gas-phase dissociative electron attachment e⁻ + SbCl2(SMe) → SbCl2 + SMe⁻
functional: ωB97M-V//ωB97X-D3(BJ)
remark: not checked against measurements
thermochemical threshold energy at 0 K: 0.69 eV

the gas-phase dissociative ionization e⁻ + ZrCl2(NH2) → ZrCl2 + NH2⁺ + 2 e⁻
functional: ωB97M-V//ωB97X-D3(BJ)
remark: not checked against measurements
thermochemical threshold energy at 0 K: 15.67 eV

the gas-phase ion-pair formation e⁻ + SiMe2(OSiMe3)2 → (CH3)3SiOSi(CH3)OSi(CH3)3⁺ + CH3⁻ + e⁻, parent molecule: octamethyltrisiloxane
functional: ωB97M-V//ωB97X-D3(BJ)
remark: not checked against measurements
thermochemical threshold energy at 0 K: 9.48 eV

gas-phase dissociative electron attachment e⁻ + MoCp2Cl2 → MoCp2Cl⁻ + Cl
functional: B2GP-PLYP-D3(BJ)//ωB97X-D3(BJ)
remark: not checked against measurements
thermochemical threshold energy at 0 K: 1.87 eV

appearance of H⁺ from gaseous ZrH3 under electron impact (co-products: ZrH2 + 2 e⁻)
functional: CCSD(T)//ωB97X-D3(BJ)
remark: not checked against measurements
thermochemical threshold energy at 0 K: 16.75 eV

the gas-phase dissociative electron attachment e⁻ + SbClBr → SbCl + Br⁻
functional: ωB97M-V//ωB97X-D3(BJ)
remark: not checked against measurements
thermochemical threshold energy at 0 K: -0.62 eV

appearance of N⁺ from gaseous BrCN under electron impact (co-products: CBr + 2 e⁻), parent molecule: cyanogen bromide
functional: ωB97M-V//ωB97X-D3(BJ)
thermochemical threshold energy at 0 K: 22.62 eV

gas-phase ion-pair formation e⁻ + In(dmae) → In⁺ + dmae⁻ + e⁻, dmae: 2-dimethylaminoethoxo
functional: PBE0-D3(BJ)//ωB97X-D3(BJ)
remark: not checked against measurements
thermochemical threshold energy at 0 K: 7.84 eV